{"compound": "the product complex of the gas-phase ligand exchange AlF3 + AlI3 → AlF2I + AlFI2", "system": "singlet", "method": "PW6B95-D3(BJ)//ωB97X-D3(BJ)", "remark": "not checked against measurements", "enthalpy change from the free reactants at 298 K [kJ mol⁻¹]": -178.5}
{"compound": "Al segregant at the N-terminated Cu(111)/WC-type TaN(0001) coincidence interface", "system": "substituting for Cu 2.9 Å from the interface plane, one solute atom per 0.66 nm², matched at 4:3 surface cells, rotated by 30°, TaN strained by -0.6% and -0.6%", "method": "r²SCAN", "remark": "not checked against measurements; an idealized interface, with no sites tried inside the TaN", "segregation energy from substitutional solution in bulk copper (negative when the solute is bound) [eV]": 0.00}
{"compound": "gas-phase reaction WCl6 → WCl5 + Cl", "method": "CCSD(T)//PBE0-D3(BJ)", "remark": "spin-orbit coupling is treated only roughly", "Δ_rH(298 K) [kJ mol⁻¹]": 196.2}
{"compound": "Sc-doped wurtzite AlN with Sc on 16.7% of cation sites", "system": "stress-free, one quasi-random Al40Sc8N48 cell, lowest unconstrained path found for polarization reversal in 48 formula units", "method": "r²SCAN", "remark": "not checked against measurements", "energy barrier for polarization reversal [meV per formula unit]": 74.0}
{"compound": "gas-phase dissociative ionization e⁻ + CoCl2(NCMe) → CoCl2 + MeCN⁺ + 2 e⁻", "system": "NCMe: acetonitrile", "method": "ωB97M-V//ωB97X-D3(BJ)", "remark": "not checked against measurements", "thermochemical threshold at 0 K [eV]": 12.71}
{"compound": "bare Ru(0001)", "system": "tricarbonyl(1,3-cyclohexadiene)ruthenium adsorbed on a full inhibitor layer of acetylacetone (enol) (bound by Hacac → C5H7O2* + ½ H2; 2.5 per nm²), 1.57 nm² cell", "method": "r2SCAN+rVV10", "remark": "not checked against measurements", "E_ads of the molecule (negative = bound) [eV]": -0.79}
{"compound": "the product complex of the gas-phase protolysis RhCp(CO)2 + N2H4 → Rh(NH2NH)(CO)2 + CpH", "system": "singlet", "method": "PW6B95-D3(BJ)//ωB97X-D3(BJ)", "remark": "not checked against measurements", "enthalpy change from the free reactants at 298 K [kJ mol⁻¹]": 68.0}
{"compound": "O–Cu pair (neutral atoms, isolated)", "system": "lowest electronic state found, relative to the separate atoms", "method": "scalar-relativistic MP2", "remark": "not checked against measurements", "pair interaction energy at an interatomic distance of 0.4 Å [eV]": 903.9, "pair interaction energy at an interatomic distance of 0.45 Å [eV]": 626.8, "pair interaction energy at an interatomic distance of 0.5 Å [eV]": 442.7, "pair interaction energy at an interatomic distance of 0.6 Å [eV]": 234.4, "pair interaction energy at an interatomic distance of 0.7 Å [eV]": 132.1, "pair interaction energy at an interatomic distance of 0.8 Å [eV]": 77.24}
{"compound": "gaseous Co(EtCp)2", "system": "name: bis(ethylcyclopentadienyl)cobalt", "method": "PBE0-D3(BJ)//ωB97X-D3(BJ)", "remark": "not checked against measurements", "vertical electron affinity EA_v [eV]": 0.26, "adiabatic electron affinity EA_ad [eV]": 0.71, "E(neutral) − E(anion) at the anion's equilibrium geometry [eV]": 0.84}
{"compound": "gas-phase dissociation cyclohexanone → C6H9O (SMILES O=C1[CH]CCCC1) + H", "method": "CCSD(T)//ωB97X-D3(BJ)", "remark": "not checked against measurements", "ΔE_diss(0 K) [eV]": 3.90}
{"compound": "amorphous SiO2 with 4.1 OH per nm²", "system": "reaction O-H* + Mo(PhEt)2 → O-Mo(PhEt)(PhEt·H)* (Mo(PhEt)2 = bis(ethylbenzene)molybdenum) at a full inhibitor layer of (dimethylamino)trimethylsilane (bound by SiMe3(NMe2) + H* → SiC3H9* + C2H7N; 2.8 per nm²), 1.45 nm² cell, gas at 10 Pa", "method": "transition-state theory on r2SCAN+rVV10", "remark": "not checked against measurements; a spectator ligand has slipped on or left its metal; an unconfirmed saddle; one patch of a glass that a learned potential made; the product can fall back, so it assumes a further step that takes 1 s; the slab has a lower form; with estimated vibrations", "log10(r_net / s⁻¹) per site at 150 °C, competing reactions neglected": -45.4, "log10(r_net / s⁻¹) per site at 250 °C, competing reactions neglected": -39.7, "log10(r_net / s⁻¹) per site at 350 °C, competing reactions neglected": -35.8}
{"compound": "Si dangling bond backed by two Si and one Ge near the interface of the HfO2/SiO2 stack on Si0.75Ge0.25(001) strained to Si", "system": "0.4 Å into the Si0.75Ge0.25 from interface 1, the upper (001) face of Si0.75Ge0.25 against SiO2, total charge 0, reaction: among the atoms of Si• + HF, a step that breaks Ge-Si, Hf-F and O-H and forms Si-F and Si-H", "method": "r²SCAN", "remark": "one path at one site in one model; not checked against measurements", "energy of reaction (final minus initial state) [eV]": 0.80}
{"compound": "wurtzite ZnO co-doped with Li (16.7% of cation sites) and B (16.7% of cation sites)", "system": "stress-free, one quasi-random Zn32Li8B8O48 cell, single domain", "method": "PBEsol", "remark": "not checked against measurements", "C11 [GPa]": 153, "C12 [GPa]": 77, "C13 [GPa]": 69, "C33 [GPa]": 148, "C44 [GPa]": 35}
{"compound": "gaseous Zr(NEtMe)3", "system": "name: tris(ethylmethylamido)zirconium", "method": "PBE0-D3(BJ)//ωB97X-D3(BJ)", "remark": "not checked against measurements; more diffuse functions might bind the anion more", "adiabatic electron affinity EA_ad [eV]": 0.07, "E(neutral) − E(anion) at the anion's equilibrium geometry [eV]": 0.08}
{"compound": "Co diffusion in fcc Cu (bulk)", "method": "PBEsol", "remark": "the same calculation in r2SCAN missed its lab check", "energy of substitutional Co above the most favourable Co configuration there [eV]": 0.00, "relative stability of the Co_Cu–V_Cu pair (energy above the most stable Co state there) [eV]": 1.25}
{"compound": "gas-phase reaction LuI3 → LuI2 + I", "method": "PBE0-D3(BJ)", "d_reactant(Lu-I), leaving ligand [Å]": 2.752, "Wiberg-Mayer bond order to the leaving group (total)": 1.09, "relaxed force constant of the bond that breaks [N/m]": 146, "q_Bader(LG), reactant (LG = leaving group) [e]": -0.65, "electronic dissociation energy to frozen fragments [kJ mol⁻¹]": 396}
{"compound": "H-covered diamond(111)", "system": "reaction H* → H(g) (desorption of a radical) at a surface C atom, 0.88 nm² cell", "method": "ωB97M-V//r2SCAN+rVV10", "remark": "not checked against measurements", "energy of desorption [eV]": 4.68}
{"compound": "otherwise H-covered 4H-SiC(000-1) with bilayer steps", "system": "reaction SiHCl3(g) → SiHCl2* + Cl* (dissociative adsorption) at two neighbouring atoms of a step's edge (bare Si and bare Si), 2.62 nm² cell", "method": "transition-state theory on HSE06-D3(BJ)//r2SCAN+rVV10", "remark": "r2SCAN+rVV10 missed its lab check on barriers; a lower path may exist; a spin crossing wasn't calculated; a structure isn't fully relaxed; its electronic state is in doubt", "log10 of the reaction rate per free site in s⁻¹ from the gas at 1 Torr and 1100 °C": 2.9, "log10 of the reaction rate per free site in s⁻¹ from the gas at 1 Torr and 1350 °C": 2.9, "log10 of the reaction rate per free site in s⁻¹ from the gas at 1 Torr and 1600 °C": 2.9}
{"compound": "tetragonal (P42/nmc) Hf0.5Zr0.5O2:Al with Al at a cation-site fraction of 6.25% and compensating V_O at an O-site fraction of 1.56%", "system": "clamped to the polar phase's (001) plane at -1% biaxial strain, in its own lowest orientation, one quasi-random Hf15Zr15Al2O63 cell", "method": "HSE06 on r2SCAN+rVV10 geometries", "remark": "the same calculation in r2SCAN+rVV10 missed its lab check", "film energy relative to the polar orthorhombic phase (Pca2_1) film [meV per formula unit]": 14.4}
{"compound": "β-silicon nitride", "space_group": "P63/m, #176", "system": "magnesium atom occupying a silicon lattice site neighboring an oxygen atom occupying a nitrogen lattice site, charge 0, spin 1/2, on the N site with 3 Si at a mean 1.74 Å, about C1 symmetry, nucleus: Si with 4 N at 1.72 to 1.74 Å, 1.74 Å from the atom with the most spin, the higher in isotropic coupling's size of 2 such", "method": "HSE06", "remark": "the isotropic part lacks core polarization", "²⁹Si A-tensor principal component of least magnitude [MHz]": 28.2, "²⁹Si principal hyperfine coupling constant (intermediate in magnitude) [MHz]": 28.5, "²⁹Si A-tensor eigenvalue of greatest magnitude [MHz]": 29.1}
{"compound": "the reaction Ni(CH2CHCH2)(Cp)* → Ni(CH2CHCH2)* + (Cp)* on Ni-terminated δ-Ni2Si(100) (axes b < a < c)", "method": "harmonic transition-state theory on optB88-vdW//rev-vdW-DF2", "remark": "the same calculation in rev-vdW-DF2 missed its lab check on barriers; the saddle has no imaginary mode on a rigid slab", "log10 of the forward rate constant in s⁻¹ at 200 °C": 10.8, "log10 of the forward rate constant in s⁻¹ at 300 °C": 11.2, "log10 of the forward rate constant in s⁻¹ at 400 °C": 11.6, "log10 of the backward rate constant in site⁻¹ s⁻¹ at 300 °C and unit coverages": 9.3, "log10 of the probability of reaction per surface impingement from the gas at 300 °C": 0.0}
{"compound": "slab model of the orthorhombic Pca21 Hf0.5Zr0.5O2 (111) surface (free-standing, 4 cation layers)", "system": "polar axis c, Hf and Zr in alternate planes, 1×2 cell, with 1 × (O²⁻ added on the positive face and O²⁻ taken off on the negative face) per 91 Å² cell", "method": "r2SCAN+rVV10", "remark": "not checked against measurements", "E_surf (mean of both faces) [J/m^2]": 1.60, "energy above the bulk monoclinic (P21/c) polymorph [meV per cation]": 605.4, "energy of the parent bulk crystal relative to the bulk monoclinic (P21/c) phase [meV per cation]": 38.7, "E(film with charges on its faces) − E(bare film), per charge pair [eV]": -0.333, "difference in vacuum energy level, positively poled face minus negatively poled face [eV]": 0.18, "change in ionization potential relative to the bare film (from the bulk VBM, averaged over both surfaces) [eV]": -0.07}
{"compound": "Mo", "space_group": "Im-3m", "system": "interstitial N, in the lowest form on its migration path", "method": "RPBE", "remark": "the same calculation in PBEsol missed its lab check", "defect relaxation volume [Å³]": 8.0}
{"compound": "gas-phase reaction WCl4(OH)2 → WCl4(OH) + OH", "method": "a collision-limit estimate on r2SCAN-D4//PBE0-D3(BJ)", "remark": "not checked against measurements", "log10(k∞,max/s⁻¹) at 200 °C": -15.4, "log10(k∞,max/s⁻¹) at 300 °C": -9.5, "log10(k∞,max/s⁻¹) at 400 °C": -5.3}
{"compound": "Pb adatom on a free-standing graphene sheet with a C monovacancy edged by 3 N dopants, one on each rim site", "method": "rev-vdW-DF2 on r2SCAN+rVV10 geometries", "remark": "the same calculation in r2SCAN+rVV10 missed its lab check", "binding strength at the deepest site, measured from the isolated atom (positive if bound) [eV]": 3.85, "energy at the penetration transition state, referenced to the free atom [eV]": 2.17, "ΔE_min (ref. adatom on pristine sheet) [eV]": -3.38, "energy relative to an adatom on the pristine sheet at the transition state for passing through [eV]": 2.64}
{"compound": "Ge–H bond cleavage in the germanium cluster model GeH(GeH3)2-H by OH⁻ in aqueous solution", "system": "6 further explicit waters, etchant at 1 mol/L, an alternative to the lowest path found, direct path with no adduct", "method": "PBE0-D3(BJ)/SMD//B3LYP-D4", "remark": "this method missed its lab check; ωB97M-V's barriers for Ge and SiGe are far above those from measured etch rates", "Gibbs free energy barrier at 25 °C (largest rise from the reactants or any preceding minimum) [kJ mol⁻¹]": 126.4}
{"compound": "4H-SiC (P63mc) with As on 2.78% of the Si sites (1.3×10²¹ cm⁻³)", "system": "periodic array of neutral dopants, site beside 4 C (quasi-cubic), at the undoped r2SCAN lattice, site symmetry 3m, no spin-orbit coupling", "method": "TASK on r2SCAN geometries", "remark": "not checked against measurements; another form is close in energy, and other methods may prefer it", "Fermi energy referenced to the CBM (RBA, dopant-free host, same electron density) [eV]": 0.431, "density of states at E_F with the host bands unperturbed and E_F shifted to give the same electron concentration [per eV per cm³]": 7.2e+21}
{"compound": "amorphous HfO2 with 6.7 OH per nm²", "system": "reaction O-[C4H12NSi]* + HfCpCl3 → O-Hf(C5H5)Cl2* + [C4H12NSi]Cl (HfCpCl3 = trichloro(cyclopentadienyl)hafnium) at a full inhibitor layer of bis(dimethylamino)dimethylsilane (bound by SiMe2(NMe2)2 + H* → SiC4H12N* + C2H7N; 1.7 per nm²), 1.19 nm² cell", "method": "r2SCAN+rVV10", "remark": "not checked against measurements; one patch of a glass that a learned potential made", "reaction energy to the adsorbed products, relative to the separated reactants [eV]": 0.36, "reaction energy from the separated reactants to the separated products [eV]": 0.33}
{"compound": "(100) boundary between ferroelectric domains with polarizations 180° apart in tetragonal PbTiO3", "system": "at -2% biaxial strain across the polar axis", "method": "r2SCAN+rVV10", "remark": "not checked against measurements", "calculated bandgap energy (of a single domain, on the supercell's k-mesh) [eV]": 2.08, "calculated bandgap energy (with the walls, on the supercell's k-mesh) [eV]": 2.05, "valence-band edge shift with respect to the single domain [eV]": -0.01, "E_c − E_c(single domain) [eV]": -0.04}
{"compound": "Er-doped wurtzite GaN with Er on 16.7% of cation sites", "system": "stress-free, one quasi-random Ga40Er8N48 cell", "method": "r2SCAN+rVV10", "remark": "not checked against measurements", "longitudinal acoustic velocity along c (open circuit) [km s⁻¹]": 6.69}
{"compound": "Al interstitial in a-CaMgSi2O6", "system": "Fermi level at mid-gap", "method": "r2SCAN+rVV10 on r2SCAN geometries", "remark": "not checked against measurements; a learned potential made the glass", "most stable charge state [e]": 3}
{"compound": "splitting of the cyclic adsorbate CH2CHCHCHCHCH into adsorbed C6H6 and one hydrogen adatom on the (110) face of tungsten", "method": "optB88-vdW//rev-vdW-DF2", "remark": "not checked against measurements", "energy change of the surface reaction, each species adsorbed on its own [eV]": -0.87}